## As substituting for Si at the coincidence interface of tetragonal MoSi2(110) with N-terminated TiN(111), one solute atom per 0.71 nm², matched at 4:9 surface cells, rotated by 0.1°, TiN strained by 0.9% and 0.6%
r2SCAN results
remark: not checked against measurements; an idealized interface, with no sites tried inside the TiN
min E_seg vs. substitutional solute in bulk MoSi2 (E_seg < 0: segregation favored): -0.93 eV